silver (Ag) (Fm-3m), substitutional W solute on the Ag site at a coherent (111) twin boundary / RPBE on r2SCAN geometries (remark: not checked against measurements) / ΔE_seg (site adjacent to the fault plane, nearest position, negative = segregation favored) 0.031 eV / segregation energy at the lowest-energy site near the fault (negative = bound) 0.011 eV
the gas-phase reaction Hf(NMe2)3(dmp) → Hf(NMe2)3 + dmp, dmp: 3-dimethylaminopropyl / a collision-limit estimate on ωB97M(2)//PBE0-D3(BJ) (remark: not checked against measurements) / log10 of an upper bound on the high-pressure rate constant in s⁻¹ at 200 °C -19.3 / log10 of an upper bound on the high-pressure rate constant in s⁻¹ at 300 °C -12.2 / log10 of an upper bound on the high-pressure rate constant in s⁻¹ at 400 °C -7.1
gaseous V(O)H2, name: dihydridooxovanadium / ωB97M-V//ωB97X-D3(BJ) / energy of the optimised, rearranged cation relative to the vertically ionised molecule -2.23 eV / anion relaxation energy (E_relaxed − E_neutral geometry) -0.81 eV
gas-phase reaction Sn(dmamp)2 + NH3 → Sn(NH2)(dmamp) + Hdmamp, dmamp: 1-dimethylamino-2-methyl-2-propoxo / ωB97M-V//PBE0-D3(BJ) (remark: not checked against measurements; the saddle lies below the separated products; the barrier from the reactants' complex may be much higher) / ΔH‡ (298 K), one step, relative to separated reactants 58.0 kJ/mol / ΔG‡ (298 K, 1 bar), one step, relative to separated reactants 103 kJ/mol / ΔG‡ (500 K, 1 bar), one step, relative to separated reactants 134 kJ/mol / ΔG‡ (700 K, 1 bar), one step, relative to separated reactants 165 kJ/mol
reaction [Pd(NH2OH)(H2O)3]²⁺ + NH2OH ⇌ [Pd(NH2OH)2(H2O)2]²⁺ + H2O in aqueous solution, ligand, in any protonation state: hydroxylamine / PBE0-D3(BJ)/SMD//B3LYP-D4 with no outer waters (remark: the same calculation in ωB97M-V/SMD missed its lab check; the method's mean absolute error on like measurements is 8.8 log units) / log₁₀ K_bind (25 °C) 10.6
CaNi4Sn2 (I4/mcm), crystal structure from r2SCAN / HSE06 + Boltzmann transport with a constant mean free path (remark: the same calculation in r2SCAN missed its lab check; so anisotropic that a polycrystal's value can lie far from the mean) / ordinary Hall coefficient R0 at 295 K in a weak field parallel to a (negative for electron-like carriers) -1.91 ×10⁻¹⁰ m³/C / low-field ordinary RH (295 K, H ∥ c) -3.96 ×10⁻¹⁰ m³/C / low-field ordinary Hall constant at 295 K, averaged over field directions (positive if hole-like) -2.59 ×10⁻¹⁰ m³/C
elementary step cyclo[C(CH2CH3)(SiI3)CHCHCHCH]* → C5H4Et* + SiI3* on the silicon-terminated NiSi2(111) surface / r2SCAN+rVV10//rev-vdW-DF2 (remark: the same calculation in rev-vdW-DF2 missed its lab check) / energy barrier for the surface reaction from the adsorbed initial state 1.06 eV / energy of the activated complex relative to the reactant in the gas phase -0.15 eV
the reaction Ru(cyclo[CH2CHCHCHCHCH])* → Ru* + cyclo[CH2CHCHCHCHCH]* on Ru(0001) precovered with 9.8 O per nm², 1.02 nm² cell / r2SCAN+rVV10//rev-vdW-DF2 (remark: the same calculation in rev-vdW-DF2 missed its lab check on clean surfaces' barriers; the barrier may be too high, as the path starts above the reactants' lowest state; the layer rearranges into a higher form than its reference, and a lower one may exist; DFT didn't follow the whole path) / energy barrier for the surface reaction from the adsorbed initial state 2.75 eV
bare (100) surface of MgO, etch step *MgF + HF(g) → *MgF-F + H (on 1 O) (HF splitting its H-F bond; once the site has reacted with 1 HF), 1.41 nm² surface cell / HSE06-D3(BJ)//r2SCAN+rVV10 (remark: not checked against measurements; a lower path may exist; the product isn't quite the equation's; the saddle may be that of another motion) / reverse barrier (from the adsorbed state) 0.60 eV
YF3(010), reaction Y* + 3 F* + 2 SiH4(g) → Y vacancy + YH2F(g) + 2 SiH3F(g) at a top Y atom (originally bonded to 8 F), 1.66 nm² surface cell / r2SCAN+rVV10 (remark: this method missed its lab check on which materials etch) / overall reaction energy, normalised to the number of atoms removed 9.14 eV
Si(100)(2×1)-F, one F atop each dimer atom, etch step (*Ge)(*Si)SiF2 + F(g) → (*Si)SiF3 + *Ge• (F• breaking the Si-Ge back bond, from the Si side; once the site has reacted with 1 F2; Ge in place of one of the site's Si neighbours), 1.18 nm² surface cell / r2SCAN+rVV10 (remark: not checked against measurements; the path was followed in a higher electronic state) / reaction energy ΔEr from the isolated reactants to the product -4.23 eV
InGaZnO4 in a low-density amorphous state at 5.24 g/cm³, O atom (bonded to 3 In and 1 Ga; 2.76 Å from the defect) at an O vacancy holding two H (charge +2; as one H on metal and a hydroxyl; the missing O was bonded to 2 Ga and 1 Zn; nearest metals Ga at 1.9 Å, Ga at 1.9 Å, Zn at 2.6 Å, In at 3.6 Å and Ga at 3.8 Å) / r2SCAN (remark: not checked against measurements; a learned potential made the glass; without the cell's charged background, about 0.2 eV higher per unit of positive charge; with the core hole its sign may differ) / O 1s binding energy shift in the initial-state approximation, relative to the O mean in the pristine film 0.49 eV / initial-state chemical shift of the O 1s XPS binding energy from the same atom's defect-free value 0.14 eV
carbon at the Mo(110)//bcc Ta(110) coincidence interphase boundary, site: most stable interstitial, area per solute: 0.63 nm², matched surface cells: 9:8, rotation: 19.5°, Ta strain: 1.1% and 1.1% / r2SCAN (remark: not checked against measurements; an idealized interface, with no sites tried inside the Ta; an atom of the conductor has entered the other material) / energy of the segregated solute minus that of the solute on an interstitial site in bulk Mo -1.41 eV
AlMe2Cl adsorbed on bare rutile GeO2(110), coverage 0.93 per nm², reacted: split into AlCH3Cl (on O) and CH3 (on Ge), 1 Al-C bond opened / rev-vdW-DF2//r2SCAN+rVV10 (remark: not checked against measurements; depends on the slab's thickness; counts from the monomer, though the vapour can be largely dimers; other products may be lower) / reactive chemisorption energy, gas-phase reference (negative = exothermic) -3.55 eV
one Hf atom on ideal, vacancy-free freestanding monolayer graphene / HSE06+rVV10 on r2SCAN+rVV10 geometries (remark: not checked against measurements) / energy barrier for passing through the monolayer from the landing site 6.84 eV
reaction Rh(acac)(cod)* → Rh(CH3C(O)CHC(CH2)O)(cod)* + H* on Rh(111) precovered with 10.2 H per nm², 1.57 nm² cell, acac: acetylacetonate, cod: 1,5-cyclooctadiene / harmonic transition-state theory on optB88-vdW//rev-vdW-DF2 (remark: the same calculation in rev-vdW-DF2 missed its lab check on clean surfaces' barriers; may be too fast, as any rise to the separated fragments isn't counted) / decadic logarithm of the forward rate coefficient in s⁻¹ at 200 °C 7.1 / decadic logarithm of the forward rate coefficient in s⁻¹ at 300 °C 8.1 / decadic logarithm of the forward rate coefficient in s⁻¹ at 400 °C 8.9